α-Ga₂O₃ (R-3c) with Hf/(Hf+Ga) = 3.12% (1.3×10²¹ cm⁻³), neutral dopants arranged periodically, fixed undoped r2SCAN cell, without spin-orbit interaction | r²SCAN (remark: not checked against measurements) | Fermi level above the conduction band edge: 1.244 eV
germanium-doped InSb (F-43m) with a dopant concentration of 4.5×10²⁰ atoms/cm³ (3.12% of the indium replaced), neutral dopant repeated periodically, cell clamped at the dopant-free r2SCAN+rVV10 lattice, SO coupling ignored | LAK on r2SCAN geometries (remark: not checked against measurements; the sampled k-points may miss some valleys) | Fermi level above the conduction band edge (undoped host with as many electrons in jellium): 0.860 eV